{"formula": "tetragonal PbCd9Be10Te20(100) slab", "sg": "I-4", "xc": "r2SCAN+rVV10", "γ_surf [J/m²]": 0.63}
{"formula": "monoclinic BaNd2Ir2H12Te(20-1) slab", "sg": "C2/m", "xc": "r2SCAN meta-GGA", "γ_surf [J/m²]": 0.36}